Formula  Symmetry  Case  Method  Result
MgCd₂Hg₂Se₅  C222₁, #20  -  PET-MAD-S 1.6 (machine-learned potential)  heat of formation -0.70 eV per atom
V2Sn3Se10  P-3m1  at 4 GPa  rVV10  total magnetic moment per atom 0.16 μ_B/atom
MoIr₃Si₅  P3m1, #156  -  mBEEF  D(E) averaged from about 0.2 eV below to about 0.2 eV above EF 0.143 states/eV per atom
RhCo₂Cu₂Al  Imm2, #44  -  r²SCAN+rVV10  spin polarization P close to the Fermi level -53.15 %; largest local spin magnetic moment μ_spin 1.938 μB